r²SCAN+rVV10 gives interstitial Pd in rhombohedral Bi2Se3 (R-3m) (remark: this charge state isn't settled) a distance from the Pd atom to its nearest neighbour, Se (charge +2) of 2.67 Å.